Calculated properties

tetragonal ZnInGaSe4 in I-4; r2SCAN+rVV10; net magnetic moment 0.00 μB/atom
triclinic BaAl2TeBr6 in P1; r2SCAN+rVV10; density 3.81 g/cm³; cohesive energy 3.61 eV/atom
rhombohedral CuSi4P3 in R3m; HSE06 hybrid DFT; formation energy -0.11 eV/atom
tetragonal Be2SiC2 in P42/nmc; PBEsol, quasi-harmonic to first order; mean linear thermal expansion at 300 K by PBEsol 6.5 10⁻⁶/K; mean linear thermal expansion from 300 to 1000 K by PBEsol 9.6 10⁻⁶/K; mean Grüneisen parameter at 300 K by PBEsol 1.35; thermal pressure coefficient at 300 K by PBEsol 3.73 MPa/K
tetragonal AgZn2InSe4 in I-42m; r2SCAN meta-GGA; density 5.50 g/cm³; energy above competing phases 16 meV/atom; cohesive energy 2.97 eV/atom
hexagonal ZrBe2 in P63/mmc; linear response in PBEsol; electron-phonon coupling λ 0.28
rhombohedral La2MnPdO6 in R-3; HSE06 hybrid DFT; theoretical band gap 1.67 eV
ZB InP; HSE06 hybrid DFT; theoretical band gap 1.42 eV; vs measured: band gap = 1.29 eV (298 K)